Calculations on a single titanium adatom on silver (111) subjected to 3% in-plane biaxial compression with RPBE (remark: the same calculation in r2SCAN+rVV10 missed its lab check on metal adatoms) yield an adsorption energy referenced to the isolated gas-phase atom (negative if bound) of -2.055 eV.

Calculations on nitrogen-doped polar orthorhombic ZrO₂ (space group Pca2_1), N on 3.12% of anion sites, compensating V_O on 1.56% of O sites ((111) film at +2% biaxial strain, Zr32O61N2 cell, uniform polarization reversal through the tetragonal structure) with DFT (PBEsol) (remark: not checked against measurements; probably an upper bound; the tetragonal structure is distorted) yield an energy barrier to polarisation reversal, ΔE_b of 23.4 meV per formula unit.

With DFT (r2SCAN), we obtain for a free-standing (100) slab, 0.7 nm thick, of Ru₂Si (space group Pnma, No. 62) (16 atomic layers, both faces Ru-terminated and cut 0.18 Å above the next Si layer) (remark: magnetic here, unlike the bulk, perhaps spuriously; functionals differ widely on its moments) a largest atomic moment, m_max of 0.21 μ_B, a minimum local magnetic moment (negative if antiparallel to the largest) of -0.01 μ_B and a signed sum of atomic magnetic moments in the 16-atom cell of 0.96 μ_B.

Calculations on the aqueous species Hf(C₉H₆NO)(OH)(H₂O)₅²⁺ (dodecahedral, singlet, ligand bound by 1 phenolic O and 1 ring N; ligand, in any protonation state: 8-hydroxyquinolinate) with B3LYP-D4/C-PCM with no outer waters yield an O–H bond length for the most positively charged H of 0.972 Å, a vibrational zero-point energy of 701.8 kJ mol⁻¹ and a number of atoms directly bonded to the hafnium atom of 8.

With r²SCAN molecular dynamics, we obtain for the recoil ejection of Cu from the surface of copper (111) (clean starting surface, added chlorine coverage 9.1 nm⁻²) (kick along the outward normal to the Cu atom, which has 9 Cu-Cu and 3 Cu-Cl bonds to the surface and lies 1.60 Å below the highest atom, 0.66 nm² cell at 0 K, one trajectory after a recoil of 7.485 eV) a potential energy change at 87.12 fs of 3.42 eV, a potential energy change at 105.53 fs of 4.31 eV, a potential energy change at 123.95 fs of 5.04 eV, a potential energy change at 150.29 fs of 5.56 eV and a potential energy change at 181.55 fs of 6.05 eV.

Calculations on gaseous BCl(OMe) (name: chloro(methoxo)boron) with G0W0@ωB97X-D3(BJ)//ωB97X-D3(BJ) (remark: not checked against measurements) yield a binding energy of occupied level 13, counted from the highest, with levels of like energy grouped of 23.7 eV, a binding energy of occupied level 14, counted from the highest, with levels of like energy grouped of 25.7 eV and a binding energy of occupied level 15, counted from the highest, with levels of like energy grouped of 32.7 eV.

With r²SCAN molecular dynamics, we obtain for the recoil ejection of Br from the surface of hydroxylated monoclinic HfO2(001), with 7.6 bridging OH per nm², then modified (OH replaced by Br: 3.8 per nm²) (kick along the outward normal to the Br atom, which has 2 Br-Hf bonds to the surface and lies 0.87 Å below the highest atom, 1.06 nm² cell at 0 K, one trajectory after a recoil of 6.37 eV) (remark: the fragment may still share charge with the slab where its flight was stopped) a spin moment inside the atomic spheres of the bromine at 13.3 fs of 0.00 μ_B, a spin moment inside the atomic spheres of the bromine at 28.3 fs of 0.00 μ_B, a spin moment inside the atomic spheres of the bromine at 43.3 fs of 0.00 μ_B, a spin moment inside the atomic spheres of the bromine at 61.3 fs of 0.00 μ_B, a spin moment inside the atomic spheres of the bromine at 82.3 fs of 0.00 μ_B and a spin moment inside the atomic spheres of the bromine at 106.3 fs of 0.00 μ_B.

Calculations on interstitial C in beta-Ga2O3 (space group C2/m) (charge +1, spin 1/2, about C1 symmetry, nucleus: C with 2 O at 1.34 to 1.40 Å and 1 Ga at 1.89 Å, part of the defect and with the most spin) with hybrid DFT (HSE06) (remark: this charge is never the stable one) yield an isotropic ¹³C hyperfine coupling constant of 112 MHz, a dipolar part of the ¹³C hyperfine interaction, (A∥ − A_iso)/2 of 73.9 MHz, a Voronoi spin population of the atom of 0.656 electrons, a PAW-sphere s spin population of the atom of 0.028 electrons and a p-orbital spin population in the atom's PAW sphere of 0.372 electrons.